Within r2SCAN meta-GGA, a neutral H vacancy defect (Vac_H) in cubic antiperovskite Na3TeH (cell size N_atoms = 40) is found to have an average outward movement of the atoms coordinating the defect site of 0.043 Å and a largest host-atom relaxation distance of 0.043 Å.
Zn at the Al position (Zn_Al) (next to 11 Al and 1 Ge) in tetragonal Al8Ge in I4/mmm, #139 (on 1 of 24 sublattice sites) was studied in r2SCAN meta-GGA, where its unit-cell edge length a equals 8.538 Å, its cell parameter along the c axis equals 3.968 Å, its ⟨d⟩ from the doped site to its 12 NNs equals 2.821 Å and its change in average atomic volume equals 0.023 %.
Within PET-MAD-S 1.6 (machine-learned potential), orthorhombic Ag2SbS3 in Imm2, #44 is found to have a compression modulus of 44 GPa.
Within r2SCAN meta-GGA, Au at the Ir position (Au_Ir) in monoclinic SrLaIr in P21/m, #11 (on 1 of 8 sublattice sites) is found to have a substitution energy of -0.43 eV.